DFT results

* perovskite CaTiO$_3$ with 2 Er substituting for Ti and 1 O vacancy per 8 formula units, most stable configuration found, fully relaxed, P1 symmetry, pseudocubic a ≤ b ≤ c: PBEsol on r²SCAN+rVV10 geometries (remark: not checked against measurements) mean Z*$_{aa}$(Ca) 2.45 e, avg. Ca Born effective charge (BEC, bb component) 2.44 e, average Born effective charge of Ca along the c axis 2.51 e, mean Z*$_{aa}$(Ti) 5.69 e, avg. Ti Born effective charge (BEC, bb component) 5.47 e, average Born effective charge of Ti along the c axis 4.76 e